Calculated properties

Formula; Symmetry; Theory; Shear modulus (VRH average) [GPa]; Polycrystalline Young's modulus (Hill) [GPa]; ν (Hill average); Speed of sound (longitudinal, polycrystalline) [km s⁻¹]; Isotropic aggregate VS [km s⁻¹]
Li2Na2O4Zr; C2/m; PBEsol; 44.04; 109.7; 0.245; 6.289; 3.655